DFT results

Crystal & Space group & Case & Theory & Remark & Result \\
\hline
a-In-Ga-O (cation ratio In:Ga = 1:1) & - & O atom (bonded to 1 In and 2 Ga; 3.70 Å from the defect) at an O vacancy holding two H (charge +2; as one H on metal and a hydroxyl; the missing O was bonded to 3 In and 1 Ga; nearest metals In at 2.0 Å, In at 2.2 Å, Ga at 2.4 Å, In at 2.8 Å and In at 3.8 Å) & r2SCAN meta-GGA & such values missed their lab check; a learned potential made the glass & quadrupole coupling C_Q of ¹⁷O 4.10 MHz; field-gradient asymmetry η 0.35 \\
interstitial O atom close to the interface between SiO$_{2}$ and 4H-SiC(1-100) & - & interface 2, site 0.0 Å inside 4H-SiC, bonding (1C, 1Si) at +1 and 2Si at -2 & HISS & one site in one model; a metastable level in HSE06; its rebonding leaves an atom further out short of a bond; its depth differs with its charge; the same calculation in HSE06 missed its lab check & transition level above valence band of 4H-SiC (0/-1) 3.50 eV \\
bare, unpassivated (110) In$_{0.5}$Ga$_{0.5}$As & - & C atom (bonded to H, N and C; one of 2 alike) of intact adsorbed pyridine, surface concentration Γ = 0.69 nm⁻² & r2SCAN on r2SCAN+rVV10 geometries & the alloy is an ordered stand-in; less sure, as electrons probably drifted into a level that the hole pulls down & Bader charge of C (with the core hole, counting its charge) -0.74 e; adsorbate's gain of Bader electrons with the core hole (which overstates the charge transfer) 0.41 \\
P replacing one Ge atom near the interface of the GeO$_{2}$/Ge(001) stack after H addition & - & depth in Ge = 3.6 Å, relative to interface 1 & TASK & one site in one model; one charge is only metastable; the same calculation in HSE06 missed its lab check & transition level above valence band of Ge (+2/+1) -0.60 eV; transition level above valence band of Ge (+1/0) -0.29 eV \\
Ir atom inserted into amorphous Zr$_{2}$Al$_{2}$O$_{7}$ & - & Fermi level at the middle of the band gap & PBEsol on r2SCAN geometries & not checked against measurements; a learned potential made the glass & most stable charge state 1 e \\
intermediate in the aqueous cleavage of the Si-O bond of Si(OH)2-O in the ring Si(OH)2O(SiH2O)2 (a cluster model of strained SiO2) by HF with H3PO4 & - & 3 further explicit waters, etchant at 1 mol/L, its parts already together, associative path; at this point: adduct & ωB97M-V/SMD//B3LYP-D4 & - & Si-O Wiberg bond order (bond to the leaving group) 0.51; intrinsic atomic orbital charge on the central Si 1.90 e; intrinsic atomic orbital charge on the leaving O -1.01 e; Si-F Wiberg bond order (new bond) 0.48 \\
adsorbed Co(CO)$_{3}$(NO) on CoAl(110) (mixed Al/Co termination, H precoverage 4.4 nm⁻²) & - & in-plane cell area 0.91 nm² & RPBE//rev-vdW-DF2 & the same calculation in rev-vdW-DF2 missed its lab check on clean surfaces; an adsorbed state may be short-lived & change in adsorption energy from the clean surface (positive if weaker) -0.01 eV \\
amorphous In-Ga oxide (In:Ga = 1:2) & - & O atom (bonded to 1 In and 3 Ga; 3.91 Å from the defect) at interstitial H (charge -1; as H on metal; nearest metals In at 1.8 Å, Ga at 1.9 Å, Ga at 2.6 Å, In at 2.7 Å and Ga at 3.2 Å) & LAK on r2SCAN geometries & such values missed their lab check; a learned potential made the glass; usually not the lowest form at this charge & quadrupole coupling C_Q of ¹⁷O 1.39 MHz \\
zinc blende aluminum arsenide & F-43m & germanium substituting for aluminum (GeAl), total magnetic moment 0 μB for q = +1 and 1 μB for q = 0 & HISS & this method missed its lab check & transition level above valence band (+1/0) 2.15 eV; transition level below conduction band (+1/0) 0.22 eV \\
amorphous phase of In-Ga-Zn-O with 3:2:1 cation stoichiometry & - & O atom (neighbours Ga at 1.92 Å (which has 5 O), In at 2.09 Å (5 O), In at 2.16 Å (6 O), In at 2.47 Å (5 O); 3.69 Å from the defect) at an O vacancy (charge +2; the missing O was bonded to 2 In and 2 Ga; nearest metals In at 2.2 Å, Ga at 2.2 Å, Ga at 2.3 Å, In at 2.4 Å and In at 3.0 Å) & LAK with a full core hole on r2SCAN geometries & such values missed their lab check; a learned potential made the glass; includes a lasting rearrangement of the glass & shift of the onset of the O K-edge absorption (relative to the same atom without the defect) -0.47 eV; shift of the centroid of the O K-edge absorption (relative to the same atom without the defect) 0.43 eV \\
entrance-channel complex of the gas-phase protolysis reaction Pt(acac)2 + HN(CH$_{3}$)$_{2}$ = Pt(N(CH$_{3}$)$_{2}$)(acac) + Hacac & - & singlet; Hacac: acetylacetone (enol), acac: acetylacetonate & ωB97X-D3(BJ) & - & H-O distance (bond that the reaction forms) 1.80 Å; H-O Mayer bond order (bond that the reaction forms) 0.13 \\
monoclinic HfO2(001) on amorphous SiO2 & - & O atom (bonded to 4 Hf at 2.08 to 2.42 Å; 2.1 Å from the defect's centre; 5.3 Å into the monoclinic HfO2 from the interface) at an O vacancy (charge +2; 5.9 Å into the monoclinic HfO2 from the interface) in a stack & HSE06 hybrid DFT & one small model of the interface & intrinsic-atomic-orbital (IAO) charge of O (ground state) -0.81 e \\
ordinary Si-Si bond with 2 additional hydrogen atoms close to the interface between SiO$_{2}$ and Si$_{0.5}$Ge$_{0.5}$(001) coherently strained to Si & - & depth in Si$_{0.5}$Ge$_{0.5}$ = 1.6 Å, relative to interface 1 & HSE06 hybrid DFT & one site in one model; its depth differs with its charge & net spin moment (charge state 0) 0.00 μB \\
amorphous In-Ga-Zn oxide (In:Ga:Zn = 3:1:2) & - & metal with a share of the trapped electrons at interstitial H (charge -1; with two electrons trapped on metals) & r2SCAN meta-GGA & such values missed their lab check; a learned potential made the glass; most sites may ionize in a larger cell; some sites include a lasting rearrangement of the glass; most sites are probably less stable than at charge +1 & size of the quadrupole coupling C_Q of ⁷¹Ga (mean over 7 sites where that is Ga) 19.1 MHz; size of the quadrupole coupling C_Q of ⁷¹Ga (lowest of 7 sites where that is Ga) 10.7 MHz; size of the quadrupole coupling C_Q of ⁷¹Ga (highest of 7 sites where that is Ga) 28.3 MHz; scatter (1σ) of the size of the quadrupole coupling C_Q of ⁷¹Ga (over 7 sites where that is Ga) 6.5 MHz \\
Ru_3 supported on Ge(100)(2×1)-H, two H per dimer (one on each dimer atom) & - & lowest energy found, reactions with the surface allowed & GGA-PBEsol & the same calculation in r2SCAN+rVV10 missed its lab check; it reacts with the surface, and a lower structure may well be missing & binding energy per atom against isolated adatoms (positive if bound) 0.37 eV \\
non-crystalline CaMgSi$_{2}$O$_{6}$ & - & reaction Ca-O + H2 → Ca-H + H-O of one molecule with one Ca-O bond, one representative bond (d = 2.47 Å), attacked Ca with 5 O neighbours, leaving O with 1 Si, 2 Mg and 1 Ca neighbours at 92°, 97°, 117° to the bond & r2SCAN+rVV10 & barely checked against measurements; a learned potential made the glass; other bonds change too; probably about 0.2 eV too low, to judge by coupled cluster on molecules; the search is unsure in glasses with a metal; includes a lasting rearrangement of the glass & transition-state energy (relative to the free gas and the empty glass) 2.72 eV \\